Calculated properties

With LAK on r2SCAN geometries, we obtain for an O atom (bonded to 2 In and 2 Ga; 3.80 Å from the defect) at interstitial H (charge +1; as a hydroxyl; nearest metals Zn at 2.4 Å, Zn at 2.5 Å, Zn at 2.6 Å, Ga at 2.6 Å and In at 2.6 Å) in InGaZnO4 quenched into the amorphous state at 270 K ps⁻¹ (remark: such values missed their lab check; a learned potential made the glass) a quadrupole coupling C_Q of ¹⁷O of 3.09 MHz.